DFT results

Calculations on Mo(CO)6 adsorbed on a full inhibitor layer of (dimethylamino)dimethyl(octyl)silane (bound by SiMe2(nOct)(NMe2) + H* → SiC10H23* + C2H7N; 2.8 per nm²), less one molecule per cell, on a-SiO2 slab with 4.1 surface OH per nm² (1.45 nm² cell) with transition-state theory on optB88-vdW//r2SCAN+rVV10 (remark: not checked against measurements; a better pose may have been missed; one patch of a glass that a learned potential made; the reference layer relaxed to a lower form; the slab has a lower form; with estimated vibrations) yield a Arrhenius activation energy of molecular desorption (250 °C) of 0.63 eV, a log10 of the rate constant of molecular desorption in s⁻¹ (150 °C) of 8.8, a log10 of the rate constant of molecular desorption in s⁻¹ (250 °C) of 10.3 and a log10 of the rate constant of molecular desorption in s⁻¹ (350 °C) of 11.3.
With transition-state theory on optB88-vdW//r2SCAN+rVV10, we obtain for (cyclopentadienyl)indium adsorbed on a full inhibitor layer of aniline (bound by aniline + OH* → C6H6N* + H2O; 4.5 per nm²) on a-Al2O3 slab with 7.2 surface OH per nm² (1.11 nm² cell, gas at 10 Pa) (remark: not checked against measurements; one patch of a glass that a learned potential made; the slab has a lower form; with estimated vibrations) a log10 of the equilibrium fractional coverage by the intact molecule, ignoring reactions (250 °C) of -8.7.
With rev-vdW-DF2//r2SCAN+rVV10, we obtain for the reaction Mn(EtCp)2 → Mn(EtCp)* + EtCp* (Mn(EtCp)2 = bis(ethylcyclopentadienyl)manganese) on clean (100) surface of TiN (1.16 nm² cell) (remark: r2SCAN+rVV10 missed its lab check on barriers; a higher saddle may lie on the way; a lower path may exist; a structure isn't fully relaxed; crowded by its periodic images; the gas's spin state is unsure) a transition-state energy (relative to the separated reactants) of -1.85 eV.
Calculations on the reaction O-H* + MoCl5 → O-MoCl4* + HCl at a full inhibitor layer of bis(dimethylamino)dimethylsilane (bound by SiMe2(NMe2)2 + H* → SiC4H12N* + C2H7N; 1.7 per nm²), less one molecule per cell, on a-HfO2 slab with 6.7 surface OH per nm² (1.19 nm² cell) with optB88-vdW//r2SCAN+rVV10 (remark: not checked against measurements; an unconfirmed saddle; one patch of a glass that a learned potential made) yield a transition-state energy (relative to the separated reactants) of -1.43 eV and a shift of the transition-state energy by the inhibitor (inhibited less uninhibited surface, each at its best site) of 0.46 eV.
With r2SCAN+rVV10, we obtain for H2O adsorbed on a full inhibitor layer of butylamine (bound by BuNH2 → C4H10N* + ½ H2; 6.1 per nm²) on bare (110) face of tungsten (1.48 nm² cell) (remark: this method missed its lab check on layers' densities and losses) a molecular adsorption energy (negative if bound) of -0.11 eV.
With optB88-vdW//r2SCAN+rVV10, we obtain for the reaction TiBr4 → TiBr4* (between the inhibitors) at a full inhibitor layer of (dimethylamino)trimethylsilane (bound by SiMe3(NMe2) → SiC5H14N* + ½ H2; 1.9 per nm²) on bare (0001) face of ruthenium (1.57 nm² cell) (remark: not checked against measurements; the adsorbed precursor is ionized, so this holds only at about one per cell; the inhibitors move aside, over an unknown barrier; the top may be a constrained point on the way into the layer) an activation barrier (from the adsorbed state) of 0.07 eV.
With optB88-vdW//r2SCAN+rVV10, we obtain for the reaction HfCl4 → HfCl3* + Cl* at a full inhibitor layer of isopropanol (bound by iPrOH → C3H7O* + ½ H2; 3.4 per nm²), less one molecule per cell, on bare Cu(111) (1.48 nm² cell) (remark: not checked against measurements; a lower path may exist) a transition-state energy (relative to the separated reactants) of -0.49 eV, an activation barrier (from the adsorbed state) of 0.32 eV and a shift of the transition-state energy by the inhibitor (inhibited less uninhibited surface, each at its best site) of 0.22 eV.
Calculations on the reaction MoF6 → MoF4* + F* + F* at a full inhibitor layer of ethanol (bound by EtOH → C2H5O* + ½ H2; 5.9 per nm²), less one molecule per cell, on bare (110) face of molybdenum (1.54 nm² cell) with r2SCAN+rVV10 (remark: the inhibitors move aside, over an unknown barrier; the reference layer relaxed to a lower form) yield a Bader charge of the reacting F atom at the transition state of -0.72 e.